First-principles data

alpha-aluminium oxide, Al-site Os, charge -2, spin 1/2, about C1 symmetry, nucleus: O with 4 Al at 1.84 to 2.01 Å, 3.2 Å from the atom with the most spin | HSE06 hybrid DFT (remark: this charge is never the stable one) | ¹⁷O isotropic hyperfine coupling constant -6.96 MHz | anisotropic ¹⁷O hyperfine coupling constant b (A∥ = a + 2b) -0.79 MHz | ¹⁷O quadrupole coupling constant 2.06 MHz | quadrupole asymmetry parameter 0.48 | N↑ − N↓ in the atom's Voronoi cell 0.006 electrons | l = 0 projected spin population in the atom's PAW sphere 0.001 electrons
magnesia (MgO) (Fm-3m, no. 225), O-site F complexed with Mg-site Ti, charge 0, spin 3/2, about Cs symmetry, nucleus: O with 6 Mg at 2.09 to 2.11 Å, 3.58 Å from the atom with the most spin | r2SCAN on HSE06 geometries (remark: in a test radical the isotropic part was over 25% off the all-electron value) | ¹⁷O isotropic hyperfine coupling constant -17.8 MHz | anisotropic ¹⁷O hyperfine coupling constant b (A∥ = a + 2b) -1.26 MHz
monoclinic HfO2 (P21/c), Ir on Hf's site, charge 0, spin 1/2, about C1 symmetry, nucleus: O with 3 Hf at 2.08 to 2.13 Å, 2.67 Å from the atom with the most spin | DD-PBE0 on HSE06 geometries | ¹⁷O isotropic hyperfine coupling constant -25.9 MHz | anisotropic ¹⁷O hyperfine coupling constant b (A∥ = a + 2b) -10.5 MHz | ¹⁷O quadrupole coupling constant 1.02 MHz | N↑ − N↓ in the atom's Voronoi cell 0.066 electrons
β-gallia (C2/m, no. 12), Ga-site Tc, charge +3, spin 1/2, on the Ga site with 4 O at a mean 1.84 Å, about Cs symmetry, nucleus: O with 1 Tc at 1.76 Å and 2 Ga at 1.97 to 2.23 Å, 1.76 Å from the atom with the most spin, mean of 2 alike | DD-PBE0 on HSE06 geometries | ¹⁷O isotropic hyperfine coupling constant -2.03 MHz | anisotropic ¹⁷O hyperfine coupling constant b (A∥ = a + 2b) -15.1 MHz | ¹⁷O quadrupole coupling constant -3.63 MHz | N↑ − N↓ in the atom's Voronoi cell 0.068 electrons
hafnon (hafnium orthosilicate), Hf-site La complexed with H at an interstitial site, charge -1, spin 1/2, about C1 symmetry, nucleus: O with 1 Si at 1.64 Å and 2 Hf at 2.12 to 2.27 Å, 2.09 Å from the atom with the most spin | HSE06 hybrid DFT (remark: this charge is never the stable one) | ¹⁷O isotropic hyperfine coupling constant -28.4 MHz | anisotropic ¹⁷O hyperfine coupling constant b (A∥ = a + 2b) -10.6 MHz | ¹⁷O quadrupole coupling constant -2.77 MHz | quadrupole asymmetry parameter 0.70 | N↑ − N↓ in the atom's Voronoi cell 0.057 electrons | l = 0 projected spin population in the atom's PAW sphere 0.004 electrons
monoclinic zirconium oxide (P2₁/c, no. 14), Zr-site Os, charge +3, spin 1/2, about C1 symmetry, nucleus: O with 1 Os at 2.11 Å, 3 Zr at 2.22 to 2.35 Å and 2 O at 2.34 to 2.39 Å, 2.11 Å from the atom with the most spin | DD-PBE0 on HSE06 geometries | ¹⁷O isotropic hyperfine coupling constant 1.82 MHz | anisotropic ¹⁷O hyperfine coupling constant b (A∥ = a + 2b) 3.11 MHz | ¹⁷O quadrupole coupling constant -6.34 MHz | N↑ − N↓ in the atom's Voronoi cell -0.003 electrons
α-quartz silicon dioxide (P3₂21, no. 154), Si-site C complexed with Na at an interstitial site, charge 0, spin 1/2, about C1 symmetry, nucleus: O with 1 C at 1.37 Å, 1 Si at 1.65 Å and 1 Na at 2.77 Å, 1.37 Å from the atom with the most spin | PBEsol on HSE06 geometries | ¹⁷O isotropic hyperfine coupling constant -4.05 MHz | anisotropic ¹⁷O hyperfine coupling constant b (A∥ = a + 2b) -15.9 MHz | ¹⁷O quadrupole coupling constant -8.64 MHz | N↑ − N↓ in the atom's Voronoi cell 0.089 electrons
cubic yttrium(III) oxide, Y-site Ge complexed with Y-site Si, charge +1, spin 1/2, on the Y site with 6 O at a mean 2.28 Å and the Y site with 6 O at a mean 2.28 Å, about C1 symmetry, nucleus: O with 1 Ge at 1.82 Å and 2 Y at 2.24 to 2.30 Å, 1.82 Å from the atom with the most spin | HSE06 hybrid DFT (remark: this charge is never the stable one) | ¹⁷O isotropic hyperfine coupling constant -45.9 MHz | anisotropic ¹⁷O hyperfine coupling constant b (A∥ = a + 2b) -15.3 MHz | ¹⁷O quadrupole coupling constant -5.55 MHz | quadrupole asymmetry parameter 0.40 | N↑ − N↓ in the atom's Voronoi cell 0.092 electrons | l = 0 projected spin population in the atom's PAW sphere 0.006 electrons
hafnium zirconate (HfZrO₄) (Pc, no. 7), Hf-site Ti complexed with Zr-site Y, polar orthorhombic phase, Hf and Zr in alternate (001) planes, charge 0, spin 1/2, about C1 symmetry, nucleus: O with 2 Hf at 2.07 to 2.12 Å, 1 Zr at 2.21 Å and 1 Y at 3.02 Å, 2.78 Å from the atom with the most spin | DD-PBE0 on HSE06 geometries (remark: a lower, rearranged state exists) | ¹⁷O isotropic hyperfine coupling constant -4.58 MHz | anisotropic ¹⁷O hyperfine coupling constant b (A∥ = a + 2b) -4.80 MHz | ¹⁷O quadrupole coupling constant 0.90 MHz | N↑ − N↓ in the atom's Voronoi cell 0.027 electrons
hexagonal boron nitride, N-site O complexed with B-site Si, at the measured lattice, charge -1, spin 1/2, about C1 symmetry, nucleus: O with 2 B at 1.39 to 1.40 Å, part of the defect, 2.37 Å from the atom with the most spin | DD-PBE0 on HSE06 geometries (remark: this charge is never the stable one) | ¹⁷O isotropic hyperfine coupling constant -80.6 MHz | anisotropic ¹⁷O hyperfine coupling constant b (A∥ = a + 2b) -9.51 MHz | ¹⁷O quadrupole coupling constant -5.55 MHz | N↑ − N↓ in the atom's Voronoi cell 0.080 electrons
rutile germanium oxide (P4₂/mnm, no. 136), Ge-site As complexed with Ge-site Si, charge 0, spin 1/2, about C2v symmetry, nucleus: O with 3 Ge at 1.88 to 1.90 Å, 4.34 Å from the atom with the most spin, mean of 2 alike | DD-PBE0 on HSE06 geometries (remark: this charge is never the stable one) | ¹⁷O isotropic hyperfine coupling constant -19.1 MHz | anisotropic ¹⁷O hyperfine coupling constant b (A∥ = a + 2b) -1.30 MHz | ¹⁷O quadrupole coupling constant 8.01 MHz | N↑ − N↓ in the atom's Voronoi cell 0.009 electrons
Si2N2O (Cmc21), N on O's site next to O on N's site, charge -1, spin 1/2, about C1 symmetry, nucleus: O with 2 Si at 1.62 to 1.67 Å, part of the defect, 2.87 Å from the atom with the most spin | DD-PBE0 on HSE06 geometries (remark: this charge is never the stable one) | ¹⁷O isotropic hyperfine coupling constant 0.30 MHz | anisotropic ¹⁷O hyperfine coupling constant b (A∥ = a + 2b) -0.16 MHz | ¹⁷O quadrupole coupling constant -5.05 MHz | N↑ − N↓ in the atom's Voronoi cell 0.000 electrons
cassiterite (stannic oxide), Sn-site Ru, charge 0, spin 1, about D2h symmetry, nucleus: O with 1 Ru at 2.01 Å and 2 Sn at 2.07 Å, 2.01 Å from the atom with the most spin, mean of 4 alike | HSE06 hybrid DFT | ¹⁷O isotropic hyperfine coupling constant -2.21 MHz | anisotropic ¹⁷O hyperfine coupling constant b (A∥ = a + 2b) -5.81 MHz | ¹⁷O quadrupole coupling constant 6.11 MHz | quadrupole asymmetry parameter 0.24 | N↑ − N↓ in the atom's Voronoi cell 0.058 electrons | l = 0 projected spin population in the atom's PAW sphere 0.001 electrons